DFT results

| Formula | Case | Method | Remark | Result |
|---|---|---|---|---|
| Mo(321) with adsorbed SiHN(CH₃)₂ | - | rev-vdW-DF2 | this method missed its lab check | reaction energy of formation from gaseous CH₄, NH₃, SiH₄ and H₂ -1.12 eV |
| adsorbed cyclo-CCCH₂CH₂CH(O)CCHCH₂ on the (211) surface of iridium | - | rev-vdW-DF2 | this method missed its lab check | ΔE_form with H₂O, CH₄ and H₂ gases as the energy reference 6.81 eV |
| O interstitial in an amorphous Ga-Zn mixed oxide (Ga:Zn = 1:5 by moles of metal) | at a site where it rests at charge 0 as a peroxide ion, with O bonded to Ga at 1.93 Å, Zn at 2.03 Å, Zn at 2.18 Å, and O bonded to Zn at 2.07 Å, Ga at 2.25 Å, Fermi level at the conduction band minimum, against ½O2 | HSE06 (relaxed in HSE06) | a learned potential made the glass; not checked against measurements, and a related check on crystals missed; one site in one model | formation energy of the defect in the 0 charge state 1.12 eV; formation energy of the defect in the -1 charge state -0.09 eV; formation energy of the defect in the -2 charge state -1.35 eV |
| Mo(NH)(CO)2 adsorbed on Mo/N-terminated β-Mo2N(001) | - | rev-vdW-DF2 | this method missed its lab check | reaction energy of formation from solid molybdenum and the gases CH₄, H₂O, NH₃ and H₂ 2.12 eV |
| an N vacancy near the interface of SiO2 on Si3N4 | 4.6 Å into the amorphous Si3N4 from interface 1, at a site bonded to 3 Si, Fermi level at the VBM of amorphous Si3N4, against N2 molecules | HISS | one site in one model; not checked against measurements | formation energy, charge state 0 4.15 eV; formation energy, charge state -1 7.81 eV; formation energy, charge state -2 12.32 eV |
| substitutional N at the O site in a-InGaZnO with In:Ga:Zn = 1:2:1 | at an O site originally bonded to Ga at 1.84 Å, Zn at 1.92 Å, In at 2.10 Å, Fermi level at the conduction band minimum, against ½N2 and ½O2 | DD-PBE0 | a learned potential made the glass; not checked against measurements, and a related check on crystals missed; a single hole may be bound too weakly; one site in one model | formation energy of the defect in the 0 charge state 4.45 eV |
| Cl_O defect in a-In-Zn-O (In/Zn = 1/2) | at an O site originally bonded to Zn at 2.02 Å, Zn at 2.04 Å, In at 2.09 Å, In at 2.16 Å, Fermi level at the conduction band minimum, against ½Cl2 and ½O2 | r²SCAN | a learned potential made the glass; not checked against measurements; one site in one model; in a larger cell the conduction band may take its electrons | formation energy of the defect in the -1 charge state 4.00 eV |
| NiO(tmeda) adsorbed on Ni(111) | tmeda: tetramethylethylenediamine | optB88-vdW//rev-vdW-DF2 | the same calculation in rev-vdW-DF2 missed its lab check | reaction energy of formation from solid nickel and the gases CH₄, NH₃, H₂O and H₂ 3.99 eV |